Simulation summary

Calculations on a Bi antisite on the Te site in bismuth(III) telluride (C2/m) (site 4i at 0.43 0 0.14, in the growth that favours it most) with r²SCAN+rVV10 with HSE06 band edges yield a formation energy in the +1 charge state with the Fermi level at the valence band maximum of 0.46 eV and a formation energy in the 0 charge state with the Fermi level at the valence band maximum of 0.99 eV.